| formula | symmetry | system | theory | remark | result | experiment |
|---|---|---|---|---|---|---|
| Ba3WO6 | C2/m | - | DFT (PBEsol) | - | average electron effective mass 0.73 m₀ | - |
| La2Pd4ScSi3 | P-4m2 | neutral missing La atom, calculated in a cell of 30 atoms | r2SCAN+SOC | - | average DOS within approximately ±0.4 eV of the Fermi level 0.571 states/eV per atom | - |
| TaFeB | P-62m | (10-10) surface, 20.5 Å film | hybrid DFT (HSE06) | doubtful: it includes the strain energy of another functional's geometry | specific surface energy 3.9 J/m2 | - |
| ramsdellite O2Ti | - | - | HSE03 | - | theoretical energy gap 3.8 eV | O2Ti (phase not stated): band gap = 3.05 eV (above 800 K) |
| FeRh14V | P4/mmm | neutral missing Rh atom (site 4 of 5), 32-site supercell, all Δμ = 0 relative to the elemental phases | DFT (PBEsol) | - | E_form 2.4 eV | - |
| Ba4Ca5Sr4 | I4/m | - | r2SCAN+D3(BJ) | doubtful: it includes the strain energy of another functional's geometry | E_form 0.0 eV per atom | - |
| Co2CuNi | P3m1 | - | DFT (r2SCAN) | - | average DOS within approximately ±0.2 eV of the Fermi level 0.632 states/eV per atom; Fermi velocity averaged over the Fermi surface 4.427 10⁵ m/s; spin polarisation near the Fermi level -55.20 %; largest local spin magnetic moment μ_spin 1.887 μB | - |
| TeZr3 | P4/mmm | Te-site Se, 1 out of 8 | DFT (PBEsol) | - | energy of substitution -0.2 eV | - |
| ordered Mg0.25Cd0.25Zn0.5S | I-42m | - | DFT (PBEsol) | - | C33 93.03 GPa; C44 33.08 GPa; max. Γ phonon freq. (computed cell) 371.2 1/cm; ν_VRH 0.342; longitudinal acoustic velocity (polycrystalline average) 5.112 km/s; transverse acoustic velocity vT in polycrystalline form 2.504 km/s | - |
| Pt3S8V | P-3m1 | - | PBEsol+DMFT | - | largest long-lived d-shell local moment in the paramagnetic state 1.075 μB; highest instantaneous on-site magnetic moment of the d electrons 1.986 μB | - |
| Co3Ga2Y | P6/mmm | neutral Ga self-interstitial, calculated in a cell of 36 atoms | DFT (PBEsol) | - | average DOS within approximately ±0.4 eV of the Fermi level 1.039 states/eV per atom | - |
| Na2PtS2 | Cmc2_1 | (100) surface plane, film thickness 5.3 Å | HISS | doubtful: the k-mesh, or the interpolation on it, may be too coarse | theoretical min. direct gap 0.271 eV | - |
| SrZn2Sb2O8 | P-3 | - | DFT (PBEsol) | - | average electron effective mass 0.37 m₀ | - |
| AuIn4Ni2 | - | (10-11)-oriented film, approximately 7 Å thick, indexed in the ordered unit cell, with Sn on the outermost In sites | hybrid DFT (HSE06) | - | theoretical energy gap 0.0 eV | - |
| CoGeMo | - | (001)-oriented film, approximately 14 Å thick, indexed in the ordered unit cell, with Hf on the outermost Mo sites | DFT (r2SCAN) | doubtful: the cells may be in different spin or electronic states, so their differences needn't come from the stated change | average DOS within approximately ±0.2 eV of the Fermi level 0.649 states/eV per atom | - |
| orthorhombic IrSi | - | (010) surface plane, film thickness 8.1 Å | DFT (r2SCAN) | - | mean NN distance 2.345 angstrom; extent of the slab's atomic coordinates along the surface normal 6.384 angstrom; shortest interatomic distance 2.306 angstrom | - |
| Ca2PtAs2 | C2/m | (110) surface, 7.9 Å film | DFT-LDA | doubtful: it includes the strain energy of another functional's geometry | specific surface energy 1.1 J/m2 | - |
| K3H2F | Immm | O substituting for F, 1 in 5 | DFT (PBEsol) | - | energy of substitution 4.2 eV | - |
| CaGa2Ru | Pnma | (100) surface plane, film thickness 11.0 Å | DFT (r2SCAN) | - | specific surface energy 1.4 J/m2 | - |
| Cl6IrMgRb | P312 | neutral H interstitial, calculated in a cell of 27 atoms | DFT (r2SCAN) | - | total magnetic moment per cell 1 μB | - |
| BaAg3In | I4mm | (100) surface, 10.0 Å film | DFT (r2SCAN) | - | work function φ 3.4 eV | - |
| AlGa2LaMg | I-4m2 | (100) surface plane, film thickness 10.8 Å | DFT (r2SCAN) | doubtful | average DOS within approximately ±0.2 eV of the Fermi level 0.351 states/eV per atom | - |
| Mo2As3P | P1 | - | DFT (r2SCAN) | - | E_form -0.3 eV per atom | - |
| BeCd3Te6Zn2 | P1 | neutral Li interstitial, calculated in a cell of 24 atoms | DFT (PBEsol) | - | largest host-atom relaxation distance 0.125 angstrom | - |